{"compound": "PdSi", "space_group": "Pnma", "system": "free-standing 1.23 nm thick (001) film, 16 atomic layers, both faces Si-terminated and cut 0.73 Å above the next Pd layer, 300 K, current along [100]", "method": "PBEsol + non-self-consistent spin-orbit coupling on rescaled r2SCAN geometries", "remark": "not checked against measurements", "ballistic-limit G/W [G₀/nm]": 6.15, "ballistic conductance per unit cross-sectional area [×10¹⁵ S/m²]": 0.390, "ballistic conductance per unit area relative to bulk": 0.649, "σ/σ_bulk (same constant τ)": 0.391}
{"compound": "Co", "space_group": "P63/mmc", "system": "free-standing (0001) slab, 0.79 nm thick,, slab of 4 atomic layers, ordered H adlayer (9.6 atoms/nm²) on the top surface, 300 K, transport along [11-20]", "method": "GGA-PBEsol", "remark": "not checked against measurements", "conductance per unit width in the ballistic limit (Fermi energy shifted by -0.2 eV) [G₀/nm]": 9.16, "conductance per unit width in the ballistic limit (Fermi energy shifted by -0.1 eV) [G₀/nm]": 9.78, "conductance per unit width in the ballistic limit (Fermi energy shifted by +0.1 eV) [G₀/nm]": 11.7, "conductance per unit width in the ballistic limit (Fermi energy shifted by +0.2 eV) [G₀/nm]": 12.8}
{"compound": "NiSi", "space_group": "Pnma", "system": "free-standing (100) slab, 1.28 nm thick,, 20-atomic-layer slab, both surfaces Si-terminated, unrelaxed spacing of 0.87 Å to the subsurface Ni layer, ordered Cl adlayer (5.4 atoms/nm²) on the top surface, T = 300 K, transport along [010]", "method": "PBEsol on rescaled r2SCAN geometries", "remark": "not checked against measurements", "conductance per unit width in the ballistic limit (Fermi energy shifted by -0.2 eV) [G₀/nm]": 8.96, "conductance per unit width in the ballistic limit (Fermi energy shifted by -0.1 eV) [G₀/nm]": 8.58, "conductance per unit width in the ballistic limit (Fermi energy shifted by +0.1 eV) [G₀/nm]": 8.48, "conductance per unit width in the ballistic limit (Fermi energy shifted by +0.2 eV) [G₀/nm]": 8.37}
{"compound": "RhSi", "space_group": "Pnma", "system": "free-standing (010) slab, 0.77 nm thick,, number of atomic layers: 5, T: 300 K, transport axis: [001]", "method": "PBEsol on rescaled r2SCAN geometries", "remark": "not checked against measurements; functionals differ widely on its moments", "conductance per unit width in the ballistic limit (Fermi energy shifted by -0.2 eV) [G₀/nm]": 2.34, "conductance per unit width in the ballistic limit (Fermi energy shifted by -0.1 eV) [G₀/nm]": 2.55, "conductance per unit width in the ballistic limit (Fermi energy shifted by +0.1 eV) [G₀/nm]": 3.82, "conductance per unit width in the ballistic limit (Fermi energy shifted by +0.2 eV) [G₀/nm]": 3.03}
{"compound": "Ru", "space_group": "P63/mmc", "system": "free-standing 0.68 nm thick (11-20) film, 5 atomic layers, with 5 H atoms/nm² adsorbed in an ordered layer on the top face, 300 K, current along [0001]", "method": "r²SCAN", "remark": "not checked against measurements; magnetic here, unlike the bulk, perhaps spuriously; functionals differ widely on its moments", "ballistic-limit G/W [G₀/nm]": 8.12, "ballistic conductance per unit cross-sectional area [×10¹⁵ S/m²]": 0.929, "ballistic conductance per unit area relative to bulk": 0.553, "σ/σ_bulk (same constant τ)": 0.236, "percentage of ballistic conductance carried by majority-spin electrons [%]": 48, "fraction of the adsorbate-free film's ballistic conductance along the same lattice direction": 0.837}
{"compound": "AuAl2", "space_group": "Fm-3m", "system": "free-standing (110) slab, 0.21 nm thick,, 1 monolayer, 300 K, transport along [1-10]", "method": "PBEsol on rescaled r2SCAN geometries", "remark": "not checked against measurements", "ballistic-limit G/W [G₀/nm]": 4.49, "ballistic conductance per unit cross-sectional area [×10¹⁵ S/m²]": 1.64, "ballistic conductance per unit area relative to bulk": 2.29, "σ/σ_bulk (same constant τ)": 1.75}
{"compound": "Al3Ti", "space_group": "I4/mmm", "system": "free-standing (112) slab, 2.97 nm thick,, D0_22, 13 atomic layers thick, T = 300 K, transport along [1-10]", "method": "r²SCAN", "remark": "not checked against measurements; magnetic here, unlike the bulk, perhaps spuriously; functionals differ widely on its moments", "ballistic-limit G/W [G₀/nm]": 11.7, "ballistic conductance per unit cross-sectional area [×10¹⁵ S/m²]": 0.306, "ballistic conductance per unit area relative to bulk": 0.619, "σ/σ_bulk (same constant τ)": 0.391, "percentage of ballistic conductance carried by majority-spin electrons [%]": 50}
{"compound": "TaP", "space_group": "I41md", "system": "free-standing 1.14 nm thick (001) film, 8 atomic layers, unlike faces with the top one Ta-terminated, with 9 H atoms/nm² adsorbed in an ordered layer on the top face, 300 K, current along the more conductive in-plane <100> axis", "method": "PBEsol on rescaled r2SCAN geometries", "remark": "not checked against measurements", "ballistic-limit G/W [G₀/nm]": 6.98, "ballistic conductance per unit cross-sectional area [×10¹⁵ S/m²]": 0.477, "ballistic conductance per unit area relative to bulk": 9.36, "σ/σ_bulk (same constant τ)": 6.88}
{"compound": "Al3Ir", "space_group": "P63/mmc", "system": "free-standing (0001) slab, 3.1 nm thick,, atomic layers: 24, termination: Al on Al/Ir (both surfaces), as-cut outer layer spacing: 1.32 Å, temperature: 300 K, current direction: [1-100]", "method": "PBEsol on rescaled r2SCAN geometries", "remark": "not checked against measurements", "ballistic-limit G/W [G₀/nm]": 12.5, "ballistic conductance per unit cross-sectional area [×10¹⁵ S/m²]": 0.312, "ballistic conductance per unit area relative to bulk": 1.18, "σ/σ_bulk (same constant τ)": 1.23, "percentage of ballistic conductance carried by majority-spin electrons [%]": 58}
{"compound": "CoSi2", "space_group": "Fm-3m", "system": "free-standing (110) slab, 1.13 nm thick,, slab of 6 atomic layers, ordered H adlayer (5 atoms/nm²) on the top surface, 300 K, transport along [1-10]", "method": "RPBE on rescaled r2SCAN geometries", "remark": "not checked against measurements", "ballistic-limit G/W [G₀/nm]": 9.67, "ballistic conductance per unit cross-sectional area [×10¹⁵ S/m²]": 0.656, "ballistic conductance per unit area relative to bulk": 0.837, "σ/σ_bulk (same constant τ)": 0.612, "fraction of the adsorbate-free film's ballistic conductance along the same lattice direction": 1.03}
{"compound": "Pt", "space_group": "Fm-3m", "system": "free-standing (111) slab, 1.13 nm thick,, slab of 5 atomic layers, ordered Cl adlayer (7.5 atoms/nm²) on the top surface, 300 K, transport along [10-1]", "method": "GGA-PBEsol", "remark": "not checked against measurements; the adsorbed atoms are so close that they probably repel and overlap", "conductance per unit width in the ballistic limit (Fermi energy shifted by -0.2 eV) [G₀/nm]": 21.8, "conductance per unit width in the ballistic limit (Fermi energy shifted by -0.1 eV) [G₀/nm]": 22.3, "conductance per unit width in the ballistic limit (Fermi energy shifted by +0.1 eV) [G₀/nm]": 17.6, "conductance per unit width in the ballistic limit (Fermi energy shifted by +0.2 eV) [G₀/nm]": 15.1}
{"compound": "NbAs", "space_group": "I41md", "system": "free-standing (001) slab, 2.95 nm thick,, 20 atomic layers thick, inequivalent surfaces, Nb-terminated top covered by an ordered oxygen overlayer at 8.3 atoms nm⁻², T = 300 K, current ∥ the less conductive in-plane ⟨100⟩ axis", "method": "r²SCAN", "remark": "not checked against measurements", "conductance per unit width in the ballistic limit (Fermi energy shifted by -0.2 eV) [G₀/nm]": 9.38, "conductance per unit width in the ballistic limit (Fermi energy shifted by -0.1 eV) [G₀/nm]": 7.40, "conductance per unit width in the ballistic limit (Fermi energy shifted by +0.1 eV) [G₀/nm]": 6.23, "conductance per unit width in the ballistic limit (Fermi energy shifted by +0.2 eV) [G₀/nm]": 8.41}
{"compound": "Al3Hf", "space_group": "I4/mmm", "system": "free-standing (001) slab, 1.11 nm thick,, D0_22, 5-layer slab with Al termination on both sides, T = 300 K, transport along [010]", "method": "r²SCAN", "remark": "not checked against measurements", "conductance per unit width in the ballistic limit (Fermi energy shifted by -0.2 eV) [G₀/nm]": 6.27, "conductance per unit width in the ballistic limit (Fermi energy shifted by -0.1 eV) [G₀/nm]": 6.30, "conductance per unit width in the ballistic limit (Fermi energy shifted by +0.1 eV) [G₀/nm]": 6.75, "conductance per unit width in the ballistic limit (Fermi energy shifted by +0.2 eV) [G₀/nm]": 6.11}
{"compound": "Rh", "space_group": "Fm-3m", "system": "free-standing (111) slab, 3.08 nm thick,, slab of 14 atomic layers, ordered H adlayer (8 atoms/nm²) on the top surface, 300 K, transport along [10-1]", "method": "PBEsol on rescaled r2SCAN geometries", "remark": "not checked against measurements; functionals differ widely on its moments", "ballistic-limit G/W [G₀/nm]": 67.1, "ballistic conductance per unit cross-sectional area [×10¹⁵ S/m²]": 1.70, "ballistic conductance per unit area relative to bulk": 0.731, "σ/σ_bulk (same constant τ)": 0.537, "fraction of the adsorbate-free film's ballistic conductance along the same lattice direction": 0.913}
{"compound": "Mo2N", "space_group": "I41/amd", "system": "free-standing (100) slab, 0.21 nm thick,, 1 monolayer, 300 K, transport along [010]", "method": "RPBE on rescaled r2SCAN geometries", "remark": "not checked against measurements", "ballistic-limit G/W [G₀/nm]": 4.00, "ballistic conductance per unit cross-sectional area [×10¹⁵ S/m²]": 1.45, "ballistic conductance per unit area relative to bulk": 1.57, "σ/σ_bulk (same constant τ)": 1.70, "ballistic conductance fraction max(G↑, G↓)/(G↑ + G↓) [%]": 50}
{"compound": "CuAl2", "space_group": "I4/mcm", "system": "free-standing (110) slab, 0.99 nm thick,, 9 atomic planes, both surfaces truncated at the Al plane 1.35 Å above the next Al plane, ordered array of 4.9 Cl adatoms per nm² on the upper surface, current in the [1-1-1] direction at 300 K", "method": "PBEsol on rescaled r2SCAN geometries", "remark": "not checked against measurements", "conductance per unit width in the ballistic limit (Fermi energy shifted by -0.2 eV) [G₀/nm]": 7.18, "conductance per unit width in the ballistic limit (Fermi energy shifted by -0.1 eV) [G₀/nm]": 7.39, "conductance per unit width in the ballistic limit (Fermi energy shifted by +0.1 eV) [G₀/nm]": 6.45, "conductance per unit width in the ballistic limit (Fermi energy shifted by +0.2 eV) [G₀/nm]": 6.40}
{"compound": "Ag", "space_group": "Fm-3m", "system": "free-standing (111) slab, 1.19 nm thick,, slab of 5 atomic layers, ordered Cl adlayer (6.9 atoms/nm²) on the top surface, 300 K, transport along [10-1]", "method": "r²SCAN", "remark": "not checked against measurements; the adsorbed atoms are so close that they probably repel and overlap", "conductance per unit width in the ballistic limit (Fermi energy shifted by -0.2 eV) [G₀/nm]": 10.3, "conductance per unit width in the ballistic limit (Fermi energy shifted by -0.1 eV) [G₀/nm]": 10.1, "conductance per unit width in the ballistic limit (Fermi energy shifted by +0.1 eV) [G₀/nm]": 9.77, "conductance per unit width in the ballistic limit (Fermi energy shifted by +0.2 eV) [G₀/nm]": 9.28}
{"compound": "ZrSi2", "space_group": "Cmcm", "system": "free-standing 0.99 nm thick (010) film, 6 atomic layers, both faces Si-terminated and cut 2.14 Å above the next Zr layer, 300 K, current along [001]", "method": "PBEsol + non-self-consistent spin-orbit coupling on rescaled r2SCAN geometries", "remark": "not checked against measurements", "conductance per unit width in the ballistic limit (Fermi energy shifted by -0.2 eV) [G₀/nm]": 10.5, "conductance per unit width in the ballistic limit (Fermi energy shifted by -0.1 eV) [G₀/nm]": 11.1, "conductance per unit width in the ballistic limit (Fermi energy shifted by +0.1 eV) [G₀/nm]": 8.54, "conductance per unit width in the ballistic limit (Fermi energy shifted by +0.2 eV) [G₀/nm]": 7.17}
{"compound": "Ti", "space_group": "P63/mmc", "system": "free-standing 1.39 nm thick (0001) film, 6 atomic layers, 300 K, current along [1-100]", "method": "PBEsol on rescaled r2SCAN geometries", "remark": "not checked against measurements; functionals differ widely on its moments", "conductance per unit width in the ballistic limit (Fermi energy shifted by -0.2 eV) [G₀/nm]": 15.7, "conductance per unit width in the ballistic limit (Fermi energy shifted by -0.1 eV) [G₀/nm]": 15.6, "conductance per unit width in the ballistic limit (Fermi energy shifted by +0.1 eV) [G₀/nm]": 16.8, "conductance per unit width in the ballistic limit (Fermi energy shifted by +0.2 eV) [G₀/nm]": 18.1}
{"compound": "ScAl", "space_group": "Pm-3m", "system": "free-standing (110) slab, 1.19 nm thick,, number of atomic layers: 5, T: 300 K, transport axis: [001]", "method": "r²SCAN", "remark": "not checked against measurements", "conductance per unit width in the ballistic limit (Fermi energy shifted by -0.2 eV) [G₀/nm]": 4.95, "conductance per unit width in the ballistic limit (Fermi energy shifted by -0.1 eV) [G₀/nm]": 5.41, "conductance per unit width in the ballistic limit (Fermi energy shifted by +0.1 eV) [G₀/nm]": 6.80, "conductance per unit width in the ballistic limit (Fermi energy shifted by +0.2 eV) [G₀/nm]": 7.08}
{"compound": "Al2Sc", "space_group": "Fd-3m", "system": "free-standing (110) slab, 1.69 nm thick,, conduction along [1-10] at 300 K, 13 layers of atoms, each face ending in aluminum", "method": "r²SCAN", "remark": "not checked against measurements", "conductance per unit width in the ballistic limit (Fermi energy shifted by -0.2 eV) [G₀/nm]": 11.6, "conductance per unit width in the ballistic limit (Fermi energy shifted by -0.1 eV) [G₀/nm]": 10.3, "conductance per unit width in the ballistic limit (Fermi energy shifted by +0.1 eV) [G₀/nm]": 8.94, "conductance per unit width in the ballistic limit (Fermi energy shifted by +0.2 eV) [G₀/nm]": 8.52}
{"compound": "TaSi2", "space_group": "P6222", "system": "free-standing (0001) slab, 2.4 nm thick,, number of atomic layers: 11, T: 300 K, transport axis: [10-10]", "method": "PBEsol on rescaled r2SCAN geometries", "remark": "not checked against measurements", "conductance per unit width in the ballistic limit (Fermi energy shifted by -0.2 eV) [G₀/nm]": 11.3, "conductance per unit width in the ballistic limit (Fermi energy shifted by -0.1 eV) [G₀/nm]": 12.2, "conductance per unit width in the ballistic limit (Fermi energy shifted by +0.1 eV) [G₀/nm]": 12.2, "conductance per unit width in the ballistic limit (Fermi energy shifted by +0.2 eV) [G₀/nm]": 12.2}
{"compound": "Pt2Si", "space_group": "I4/mmm", "system": "free-standing (001) slab, 0.7 nm thick,, conduction along [010] at 300 K, 5 layers of atoms, each face ending in silicon", "method": "PBEsol on rescaled r2SCAN geometries", "remark": "not checked against measurements", "ballistic-limit G/W [G₀/nm]": 5.82, "ballistic conductance per unit cross-sectional area [×10¹⁵ S/m²]": 0.651, "ballistic conductance per unit area relative to bulk": 1.30, "σ/σ_bulk (same constant τ)": 0.768}
{"compound": "Os2Al3", "space_group": "I4/mmm", "system": "free-standing (110) slab, 2.2 nm thick,, number of atomic layers: 10, T: 300 K, transport axis: [1-10]", "method": "PBEsol on rescaled r2SCAN geometries", "remark": "not checked against measurements", "conductance per unit width in the ballistic limit (Fermi energy shifted by -0.2 eV) [G₀/nm]": 17.0, "conductance per unit width in the ballistic limit (Fermi energy shifted by -0.1 eV) [G₀/nm]": 15.8, "conductance per unit width in the ballistic limit (Fermi energy shifted by +0.1 eV) [G₀/nm]": 11.5, "conductance per unit width in the ballistic limit (Fermi energy shifted by +0.2 eV) [G₀/nm]": 10.1}
{"compound": "Pd2Al3", "space_group": "P-3m1", "system": "free-standing 0.44 nm thick (10-10) film, 4 atomic layers, both faces Al-terminated, 300 K, current along [0001]", "method": "PBEsol on rescaled r2SCAN geometries", "remark": "not checked against measurements; very sensitive to the Fermi level", "conductance per unit width in the ballistic limit (Fermi energy shifted by -0.2 eV) [G₀/nm]": 1.04, "conductance per unit width in the ballistic limit (Fermi energy shifted by -0.1 eV) [G₀/nm]": 0.777, "conductance per unit width in the ballistic limit (Fermi energy shifted by +0.1 eV) [G₀/nm]": 1.77, "conductance per unit width in the ballistic limit (Fermi energy shifted by +0.2 eV) [G₀/nm]": 1.92}
{"compound": "Nb3Al", "space_group": "Pm-3n", "system": "free-standing (110) slab, 0.64 nm thick,, 7 atomic layers thick, terminated on each side by Nb 0.92 Å above the next Al plane before relaxation, current in the [1-10] direction at 300 K", "method": "RPBE on rescaled r2SCAN geometries", "remark": "not checked against measurements", "ballistic-limit G/W [G₀/nm]": 3.94, "ballistic conductance per unit cross-sectional area [×10¹⁵ S/m²]": 0.471, "ballistic conductance per unit area relative to bulk": 0.476, "σ/σ_bulk (same constant τ)": 0.508}
{"compound": "Pt2Al3", "space_group": "P-3m1", "system": "free-standing 1.48 nm thick (01-12) film, 21 atomic layers, 300 K, current along [2-1-10]", "method": "PBEsol + non-self-consistent spin-orbit coupling on rescaled r2SCAN geometries", "remark": "not checked against measurements", "conductance per unit width in the ballistic limit (Fermi energy shifted by -0.2 eV) [G₀/nm]": 9.67, "conductance per unit width in the ballistic limit (Fermi energy shifted by -0.1 eV) [G₀/nm]": 10.0, "conductance per unit width in the ballistic limit (Fermi energy shifted by +0.1 eV) [G₀/nm]": 7.82, "conductance per unit width in the ballistic limit (Fermi energy shifted by +0.2 eV) [G₀/nm]": 7.28}
{"compound": "Ni", "space_group": "Fm-3m", "system": "free-standing (111) slab, 0.2 nm thick,, 1 monolayer, 300 K, transport along [1-21]", "method": "GGA-PBEsol", "remark": "not checked against measurements", "ballistic-limit G/W [G₀/nm]": 7.11, "ballistic conductance per unit cross-sectional area [×10¹⁵ S/m²]": 2.76, "ballistic conductance per unit area relative to bulk": 1.45, "σ/σ_bulk (same constant τ)": 2.02, "percentage of ballistic conductance carried by majority-spin electrons [%]": 22}
{"compound": "OsSi", "space_group": "Pm-3m", "system": "free-standing (111) slab, 0.42 nm thick,, conduction along [10-1] at 300 K, 5 layers of atoms, each face ending in silicon", "method": "r²SCAN", "remark": "not checked against measurements", "conductance per unit width in the ballistic limit (Fermi energy shifted by -0.2 eV) [G₀/nm]": 3.24, "conductance per unit width in the ballistic limit (Fermi energy shifted by -0.1 eV) [G₀/nm]": 3.63, "conductance per unit width in the ballistic limit (Fermi energy shifted by +0.1 eV) [G₀/nm]": 3.94, "conductance per unit width in the ballistic limit (Fermi energy shifted by +0.2 eV) [G₀/nm]": 3.42}
{"compound": "Re", "space_group": "P63/mmc", "system": "free-standing 1.34 nm thick (0001) film, 6 atomic layers, 300 K, current along [1-100]", "method": "RPBE on rescaled r2SCAN geometries", "remark": "not checked against measurements", "conductance per unit width in the ballistic limit (Fermi energy shifted by -0.2 eV) [G₀/nm]": 24.7, "conductance per unit width in the ballistic limit (Fermi energy shifted by -0.1 eV) [G₀/nm]": 22.5, "conductance per unit width in the ballistic limit (Fermi energy shifted by +0.1 eV) [G₀/nm]": 18.3, "conductance per unit width in the ballistic limit (Fermi energy shifted by +0.2 eV) [G₀/nm]": 16.3}
{"compound": "Ta2Si", "space_group": "I4/mcm", "system": "free-standing (101) slab, 0.78 nm thick,, 12 atomic layers thick, terminated on each side by Ta 0.34 Å above the next Si plane before relaxation, current in the [010] direction at 300 K", "method": "PBEsol + non-self-consistent spin-orbit coupling on rescaled r2SCAN geometries", "remark": "not checked against measurements", "ballistic-limit G/W [G₀/nm]": 2.89, "ballistic conductance per unit cross-sectional area [×10¹⁵ S/m²]": 0.287, "ballistic conductance per unit area relative to bulk": 1.12, "σ/σ_bulk (same constant τ)": 0.568}
{"compound": "RuSi", "space_group": "Pm-3m", "system": "free-standing (110) slab, 2.27 nm thick,, number of atomic layers: 11, T: 300 K, transport axis: [1-10]", "method": "RPBE on rescaled r2SCAN geometries", "remark": "not checked against measurements", "conductance per unit width in the ballistic limit (Fermi energy shifted by -0.2 eV) [G₀/nm]": 14.6, "conductance per unit width in the ballistic limit (Fermi energy shifted by -0.1 eV) [G₀/nm]": 14.1, "conductance per unit width in the ballistic limit (Fermi energy shifted by +0.1 eV) [G₀/nm]": 12.6, "conductance per unit width in the ballistic limit (Fermi energy shifted by +0.2 eV) [G₀/nm]": 11.2}